Calculated properties

Formula	Space group	Case	Method	Remark	Result	experiment
AlNbO6Sr2	Fm-3m	substitutional beryllium impurity at the aluminum site (Be_{Al}), 1 in 4	SevenNet-l3i5 (machine-learned potential)	-	energy of substitution 3.9 eV	-
InSn3	P-6m2	(11-20) surface, 4.9 Å film	PBEsol	-	mean density of states in a window of roughly ±0.2 eV centred on EF 0.513 states/eV per atom	-
Cu2S3Zr	C2/m	-	SevenNet-l3i5 (machine-learned potential)	-	bulk modulus B0 48 GPa	-
Cd3Zn3S4Se2	C2	(100) surface, 18.1 Å film	EV93	-	IP 5.6 eV	-
CsMg2RbSb2	P4mm	substitutional silver impurity at the magnesium site (Ag_{Mg}), 1 in 16	r2SCAN	-	a-axis lattice constant 4.900 Å; c lattice constant 8.878 Å; ⟨d⟩ from the doped site to its 4 NNs 2.976 Å; ΔV_atom/V_atom -0.257 %	-
ZrTe2	C2/m	(001) surface, 14.5 Å film	optB88-vdW	doubtful: it includes the strain energy of another functional's geometry	surface energy 1.0 J/m²	-
CdFe2O4	I41/amd	neutral oxygen monovacancy (V_{O}), 28-atom cell	HSE06	-	theoretical largest spacing between adjacent energy levels near the Fermi level 1.355 eV; theoretical highest occupied to lowest unoccupied eigenvalue gap 1.355 eV; total spin moment per cell 0.000 μB; max. atomic spin moment ms 4.182 μB	CdFe2O4 (Fd-3m): band gap = 2.3 eV (n-type electrode)
CsNaTe	P4/nmm	(100) face, 5.2 Å film	HSE06	-	IP 3.4 eV	-
AgCdInSe3	Cm	Al substituting for Cd, 1 in 6	r2SCAN	doubtful	energy of substitution 0.0 eV	-
CaH4O4P2	C2/c	substitutional fluorine impurity at the oxygen site (F_{O}) (2-fold site), 1 in 16	DD-RSH-CAM	doubtful	theoretical largest spacing between adjacent energy levels near the Fermi level 5.266 eV	-
Ag2BInS4	I-4	(100) face, 13.9 Å film	PBEsol	-	IP 4.9 eV	-
orthorhombic perovskite CoF3Na	-	(100) face, 8.4 Å film	PBEsol+DMFT	not the ground state	largest paramagnetic-state d-shell local moment at long times 2.936 μB; largest instantaneous d-shell magnetic moment 2.948 μB	-
Cu2IrSc4Zn	R-3m	neutral zinc monovacancy (V_{Zn}), 32-atom cell	BEEF-vdW	-	mean density of states in a window of roughly ±0.4 eV centred on EF 0.768 states/eV per atom	-
Pt2Ru	I4/mmm	(001) face, 11.7 Å film	WC	doubtful: it includes the strain energy of another functional's geometry	surface energy 1.9 J/m²	-
NaNb3O8	Pmmn	substitutional tantalum impurity at the niobium site (Ta_{Nb}) (4-fold site), 1 in 12	HSE06	-	a-axis lattice constant 3.776 Å; lattice constant b 8.793 Å; c lattice constant 10.31 Å; ⟨d⟩ from the doped site to its 4 NNs 1.896 Å; ΔV_atom/V_atom 0.043 %	-
C2Nb4SnZn	P-6m2	neutral tin-on-niobium antisite (Sn_{Nb}) (site 1 of 2), 32-atom cell, from the pure elements	HSE06	doubtful: it includes the strain energy of another functional's geometry	defect formation energy 4.9 eV	-
Au4Ba3Cu2	C2/m	(010) face, 4.6 Å film	optB88-vdW	-	mean density of states in a window of roughly ±0.2 eV centred on EF 0.406 states/eV per atom	-
Be2CdSe3	Cc	-	r2SCAN	-	average electron effective mass 0.22 m₀	-
B2Nb3	P4/mbm	substitutional iron impurity at the niobium site (Fe_{Nb}) (12-fold site), 1 in 18	r2SCAN	-	a-axis lattice constant 6.173 Å; c lattice constant 3.283 Å; ⟨d⟩ from the doped site to its 12 NNs 2.691 Å; ΔV_atom/V_atom -1.402 %	-
B2 AlIr	Pm-3m	substitutional titanium impurity at the aluminum site (Ti_{Al}), 1 in 16	MACE-MPA-0 (machine-learned potential)	-	energy of substitution 0.2 eV	-
AsCdSbSn	Cc	(010) face, 17.9 Å film	HSEsol	-	theoretical min. direct gap 0.780 eV	-
CoRuTa10W8	I4/mmm	-	PBEsol	-	bulk modulus B0 263 GPa	-
MoTa5W6	Immm	(001) face, 13.5 Å film	LDA	-	workfunction 4.6 eV	-
Sc2YZn	P4/mmm	substitutional nickel impurity at the zinc site (Ni_{Zn}), 1 in 8	r2SCAN	-	a-axis lattice constant 3.332 Å; c lattice constant 8.509 Å; ⟨d⟩ from the doped site to its 8 NNs 2.795 Å; ΔV_atom/V_atom -0.851 %	-